crystal & space group & functional & remark & enthalpy of formation [eV/atom] \\
\hline
AgHS & Aem2, #39 & RPA@r2SCAN & - & -0.15 \\
SrNiZnGe2 & I4mm & BLYP & - & -0.38 \\
ErKTe₂ & R3̄m, #166 & PBEsol & - & -1.33 \\
AgCs₄Cu₃Po₄ & I4̄2m, #121 & SCAN+rVV10 & doubtful: it includes the strain energy of another functional's geometry & -0.41 \\
MgYScIn & F-43m & PBEsol & - & -0.35 \\
Ag₃Au₂CuSn₂ & Amm2, #38 & HSE06 & doubtful: it includes the strain energy of another functional's geometry & -0.03 \\
ZrPdCuSn & F-43m & TM & - & -0.56 \\
Cd₂MgSSe₂ & P3m1, #156 & r2SCAN & - & -0.94 \\